First-principles data

We ran PBEsol on HSE06 geometries on an O vacancy (charge +2; 0.5 Å into the amorphous Al2O3 from the interface; nearest its centre are O at 1.5 Å, Hf at 2.0 Å and Al at 2.0 Å) in a stack of a-HfO₂/a-Al₂O₃ stack (remark: atoms' shifts narrowly missed their lab check; one small model of the interface; includes a wider rearrangement of the stack) and found that its average initial-state O 1s BE shift due to the defect for 2 atoms 3.5 Å from its center is 0.34 eV, its initial-state contribution to the defect-induced Hf 4f binding-energy shift of an atom 3.5 Å from the defect's center is 0.40 eV, its initial-state contribution to the defect-induced O 1s binding-energy shift of an atom 3.6 Å from the defect's center is 0.23 eV and its initial-state contribution to the defect-induced O 1s binding-energy shift of an atom 3.7 Å from the defect's center is 0.26 eV.
We ran PBEsol on HSE06+D3(BJ) geometries on an O dangling bond (backed by two Hf) (charge -1; 1.2 Å into the amorphous HfO2 from the interface; nearest its centre are O at 0.0 Å, Hf at 1.9 Å and Hf at 2.0 Å) in a stack of amorphous HfO2 on monolayer MoS2 (remark: atoms' shifts narrowly missed their lab check; one small model of the interface) and found that its initial-state contribution to the defect-induced O 1s binding-energy shift of an atom 3.8 Å from the defect's center is -0.37 eV, its initial-state contribution to the defect-induced O 1s binding-energy shift of an atom 3.9 Å from the defect's center is -0.13 eV and its initial-state contribution to the defect-induced Hf 4f binding-energy shift of an atom 4.0 Å from the defect's center is -0.19 eV.
We ran PBEsol on r2SCAN geometries on F on O's site (2.1 Å into the monoclinic HfO2(010) from the electrode's outer plane; nearest its centre are F at 0.0 Å, Hf at 2.1 Å and Ti at 2.2 Å) in a stack of TiN(001)/m-HfO₂(010)/TiN(001) stack (remark: atoms' shifts narrowly missed their lab check; one small model of the interface; the stack has a lower, rebuilt form; includes a wider rearrangement of the stack; atoms move off their sites) and found that its initial-state contribution to the defect-induced O 1s binding-energy shift of an atom 3.4 Å from the defect's center is 0.19 eV, its initial-state contribution to the defect-induced O 1s binding-energy shift of an atom 3.5 Å from the defect's center is -0.03 eV, its initial-state contribution to the defect-induced Ti 2p binding-energy shift of an atom 3.5 Å from the defect's center is 0.02 eV and its initial-state contribution to the defect-induced Ti 2p binding-energy shift of an atom 3.6 Å from the defect's center is -0.03 eV.
We ran PBEsol on HSE06 geometries on an O vacancy with added 2 H (charge +2; 0.1 Å into the monoclinic HfO2 from the interface; nearest its centre are O at 1.6 Å, H at 1.6 Å and Hf at 1.8 Å) in a stack of interface model of monoclinic HfO₂(001) on a-SiO₂ (remark: atoms' shifts narrowly missed their lab check; one small model of the interface) and found that its initial-state contribution to the defect-induced O 1s binding-energy shift of an atom 3.8 Å from the defect's center is 0.76 eV, its initial-state contribution to the defect-induced O 1s binding-energy shift of an atom 4.2 Å from the defect's center is 0.68 eV, its initial-state contribution to the defect-induced O 1s binding-energy shift of an atom 4.3 Å from the defect's center is 0.49 eV, its initial-state contribution to the defect-induced O 1s binding-energy shift of an atom 4.5 Å from the defect's center is 0.57 eV, its initial-state contribution to the defect-induced Hf 4f binding-energy shift of an atom 4.8 Å from the defect's center is 1.01 eV and its initial-state contribution to the defect-induced O 1s binding-energy shift of an atom 5.5 Å from the defect's center is 0.35 eV.
When an O dangling bond (backed by one Si) (charge -1; 4.0 Å into the amorphous SiO2 from the interface; nearest its centre are O at 0.0 Å, Si at 1.6 Å and Si at 1.8 Å) in a stack of SiO2 on Si(001) is calculated with PBEsol on HSE06 geometries (remark: atoms' shifts narrowly missed their lab check; one small model of the interface), the initial-state contribution to the defect-induced O 1s binding-energy shift of an atom 0.0 Å from the defect's center is -1.67 eV, the initial-state contribution to the defect-induced Si 2p binding-energy shift of an atom 1.6 Å from the defect's center is -0.78 eV, the initial-state contribution to the defect-induced Si 2p binding-energy shift of an atom 1.8 Å from the defect's center is -0.90 eV, the initial-state contribution to the defect-induced O 1s binding-energy shift of an atom 2.4 Å from the defect's center is -1.65 eV, the average initial-state O 1s BE shift due to the defect for 2 atoms 2.5 Å from its center is -1.42 eV and the initial-state contribution to the defect-induced O 1s binding-energy shift of an atom 2.6 Å from the defect's center is -0.80 eV.
When a Si dangling bond (backed by three Si) with Sb in place of the Si (charge 0; 0.3 Å into the Si from the interface; nearest its centre are Sb at 0.0 Å, Si at 2.5 Å and Si at 2.6 Å) in a stack of HfO₂ on (001)-oriented Si is calculated with PBEsol on HSE06 geometries (remark: atoms' shifts narrowly missed their lab check; one small model of the interface), the initial-state contribution to the defect-induced O 1s binding-energy shift of an atom 4.0 Å from the defect's center is -0.03 eV and the average initial-state O 1s BE shift due to the defect for 2 atoms 4.1 Å from its center is -0.01 eV.
When an O vacancy with added 2 H (charge +4; 2.1 Å into the amorphous In2O3 from the interface; nearest its centre are O at 0.9 Å, In at 1.8 Å and O at 1.9 Å) in a stack of a-HfO₂/a-In₂O₃ stack is calculated with PBEsol on HSE06 geometries (remark: atoms' shifts narrowly missed their lab check; one small model of the interface; the passivant doesn't stay bonded at the defect), the initial-state contribution to the defect-induced O 1s binding-energy shift of an atom 3.3 Å from the defect's center is 0.53 eV, the initial-state contribution to the defect-induced O 1s binding-energy shift of an atom 3.8 Å from the defect's center is 1.25 eV, the initial-state contribution to the defect-induced O 1s binding-energy shift of an atom 3.9 Å from the defect's center is 1.94 eV, the initial-state contribution to the defect-induced O 1s binding-energy shift of an atom 4.0 Å from the defect's center is 1.09 eV, the initial-state contribution to the defect-induced In 3d binding-energy shift of an atom 4.0 Å from the defect's center is 0.84 eV and the initial-state contribution to the defect-induced O 1s binding-energy shift of an atom 4.2 Å from the defect's center is 0.87 eV.
We ran PBEsol on r2SCAN geometries on interstitial H (0.4 Å outside the electrode's outer plane that the polarization points towards; nearest its centre are H at 0.0 Å, W at 1.9 Å and W at 1.9 Å) in a stack of W(001)/o-Hf₀.₅Zr₀.₅O₂/W(001) capacitor with an excess of 6.0 O/nm² (remark: atoms' shifts narrowly missed their lab check; one small model of the interface; the stack has a lower, rebuilt form) and found that its initial-state contribution to the defect-induced O 1s binding-energy shift of an atom 4.1 Å from the defect's center is -0.01 eV.
When interstitial C (charge -1; spin moment 1 μB; 4.5 Å into the amorphous SiO2 from the interface; nearest its centre are C at 0.0 Å, O at 1.4 Å and Si at 1.8 Å) in a stack of SiO₂ on a 4H-SiC(112̄0) substrate is calculated with PBEsol on HSE06 geometries (remark: atoms' shifts narrowly missed their lab check; one small model of the interface), the average initial-state O 1s BE shift due to the defect for 2 atoms 2.8 Å from its center is -0.62 eV, the initial-state contribution to the defect-induced O 1s binding-energy shift of an atom 2.9 Å from the defect's center is -0.39 eV, the initial-state contribution to the defect-induced O 1s binding-energy shift of an atom 3.0 Å from the defect's center is -0.35 eV, the initial-state contribution to the defect-induced O 1s binding-energy shift of an atom 3.2 Å from the defect's center is -0.28 eV, the initial-state contribution to the defect-induced O 1s binding-energy shift of an atom 3.4 Å from the defect's center is 0.06 eV and the initial-state contribution to the defect-induced Si 2p binding-energy shift of an atom 3.4 Å from the defect's center is -0.72 eV.
We ran PBEsol on HSE06 geometries on an O vacancy with added 2 H (charge +2; 1.4 Å into the amorphous Al2O3 from the interface; nearest its centre are Al at 1.3 Å, O at 1.4 Å and O at 1.5 Å) in a stack of a-Al₂O₃/a-InGaZn₄O₇ stack (remark: atoms' shifts narrowly missed their lab check; one small model of the interface; includes a wider rearrangement of the stack) and found that its initial-state contribution to the defect-induced O 1s binding-energy shift of an atom 5.5 Å from the defect's center is 0.27 eV.
When an O vacancy (charge 0; 0.3 Å into the amorphous Al2O3 from the interface; nearest its centre are Al at 1.6 Å, Zr at 1.9 Å and Zr at 2.1 Å) in a stack of amorphous ZrO2 on amorphous Al2O3 is calculated with PBEsol on HSE06 geometries (remark: atoms' shifts narrowly missed their lab check; one small model of the interface), the initial-state contribution to the defect-induced O 1s binding-energy shift of an atom 3.4 Å from the defect's center is -0.08 eV, the initial-state contribution to the defect-induced O 1s binding-energy shift of an atom 3.5 Å from the defect's center is -0.05 eV, the initial-state contribution to the defect-induced Zr 3d binding-energy shift of an atom 3.6 Å from the defect's center is -0.02 eV and the initial-state contribution to the defect-induced Al 2p binding-energy shift of an atom 3.6 Å from the defect's center is 0.09 eV.
We ran PBEsol on HSE06 geometries on a Si dangling bond (backed by three O) (charge 0; spin moment 1 μB; 4.3 Å into the amorphous SiO2 from the interface; nearest its centre are Si at 0.0 Å, O at 1.6 Å and O at 1.6 Å) in a stack of SiO₂/Si₀.₇₅Ge₀.₂₅(110) stack with the Si₀.₇₅Ge₀.₂₅ coherently strained to silicon (remark: atoms' shifts narrowly missed their lab check; one small model of the interface) and found that its initial-state contribution to the defect-induced O 1s binding-energy shift of an atom 3.5 Å from the defect's center is 0.01 eV, its average initial-state O 1s BE shift due to the defect for 2 atoms 3.7 Å from its center is 0.01 eV, its initial-state contribution to the defect-induced O 1s binding-energy shift of an atom 3.8 Å from the defect's center is 0.00 eV, its initial-state contribution to the defect-induced O 1s binding-energy shift of an atom 3.9 Å from the defect's center is 0.01 eV, its average initial-state O 1s BE shift due to the defect for 2 atoms 4.0 Å from its center is 0.01 eV and its initial-state contribution to the defect-induced O 1s binding-energy shift of an atom 4.1 Å from the defect's center is 0.00 eV.